DFT results

BaSi2O2N2 [Pbcn] by r2SCAN → volumetric mass density 4.53 g/cc, formation energy ΔE_cp relative to the most competing phases -5 meV atom⁻¹, energy of cohesion 6.09 eV per atom
CuMg2InTe4 [I-42m] by r2SCAN → volumetric mass density 4.77 g/cc, formation energy ΔE_cp relative to the most competing phases 22 meV atom⁻¹, energy of cohesion 3.04 eV per atom
Ti7Ta2O7N2 [Amm2], (311) surface by r2SCAN → surface energy per unit area 1.97 J m⁻²
Ta3CuGe2C [Fd-3m] by r2SCAN → surface energy weighted by Wulff facet area fractions 1.42 J m⁻², relative area of the most exposed facet family in the Wulff construction 79 %, Wulff shape flatness 1, elongation of the crystal's equilibrium form 1, sphericity (Wulff construction) 0.90, nanoparticle formation energy (size 5 nm) -0.135 eV per atom
Li23Zr12N23 [R3], neutral v_N, N-rich by r2SCAN → energy of formation 4.31 eV
K7LiSi8 [Pa-3] by derived from HSE06, and from the study of doping limits (r2SCAN+rVV10, against HSE06's band edges) → Fermi energy range ΔE_F between the two doping limits 2.06 eV
Ga2Zr7N7 [P4/nmm], neutral v_Ga by r2SCAN → change in net magnetic moment per vacancy 0.00 μ_B
AgAu2TaTe4 [P-42c] by HSE06 → calculated minimum direct band gap 1.91 eV, calculated fundamental gap including spin–orbit effects 1.56 eV